Computed values

formula & space group & system & method & remark & result \\
\hline
Zr2HfTiSi4 & P21 & 2 + 2 superlattice & LAK & doubtful: it includes the strain energy of another functional's geometry & formation enthalpy -0.8 eV atom⁻¹ \\
Sr-Ca-Co-Ga compound SrCaCo4Ga4 & #22 & 1 + 1 superlattice & MACE-MPA-0 (machine-learned potential) & - & formation enthalpy -0.2 eV atom⁻¹ \\
barium strontium copper oxide (BaSrCuO3) & #59 & 2 + 2 superlattice & PBEsol & - & formation enthalpy -2.1 eV atom⁻¹ \\
titanium tantalum niobium carbide (Ti2TaNbC3) & #8 & 1 + 1 superlattice & PET-OMAD-S (machine-learned potential) & - & Debye temperature from elastic wave velocities 587.0 K \\